DFT results

crystal	theory	distance to the nearest Ir atom (at the easiest hop's saddle) [Å]	height above the clean surface's outermost atom (at the easiest hop's saddle) [Å]	Bader charge (at the easiest hop's saddle) [e]	magnitude of its Hirshfeld spin moment (at the easiest hop's saddle) [μB]
a single O adatom on Ir(111)	r2SCAN+rVV10	1.96	1.49	-0.77	0.00